Calculated properties

crystal, symmetry, functional, remark, electronic thermal conductivity LσT at 300 K (Wiedemann–Franz) [W/(m·K)], average sound velocity vm [km s⁻¹], maximum sound velocity over all directions [km s⁻¹], lowest elastic wave velocity along any direction [km s⁻¹], polycrystalline acoustic impedance [MRayl], "κ_min (Cahill, 300 K) [W/(m·K)]"
LiRu2B2 (lithium ruthenium boride), No. 127, r2SCAN, "metallic, and in good metals electrons carry most of the heat", 20.00, 4.62, 8.57, 3.29, 59.2, 1.48